Calculated properties

Crystal	Symmetry	Method	Single-crystal elastic constant C33 [GPa]	Single-crystal elastic constant C44 [GPa]	Poisson's ratio (Voigt–Reuss–Hill average)	Longitudinal acoustic velocity (polycrystalline average) [km s⁻¹]	Transverse wave speed cT in a polycrystalline solid [km s⁻¹]	Debye temperature from elastic wave velocities [K]
KBe4As3	P4/mmm	DFT-LDA	79.55	24.68	0.241	5.061	2.956	384.2